Crystal & Symmetry & Theory & Net magnetic moment [μB per atom] \\
\hline
Mn$_4$RuSiB$_2$ & I4/mcm, no. 140 & DFT-r2SCAN & 1.38 \\